DFT results

| Formula | Space group | System | Theory | Result | expt. |
|---|---|---|---|---|---|
| SiO2 | Ibam | -3.6% (010) biaxial strain | rev-vdW-DF2 | calculated bandgap energy 5.74 eV | unstrained SiO2 (phase not stated): band gap = 9.0 eV (300 K) |
| NbCoNiAl | F-43m | at 1.5 GPa | PBEsol+DMFT | largest screened d-shell local moment in the paramagnetic phase 0.466 μ_B; largest unscreened (instantaneous) d-shell local moment 1.720 μ_B; mass enhancement m*/m 1.554 | - |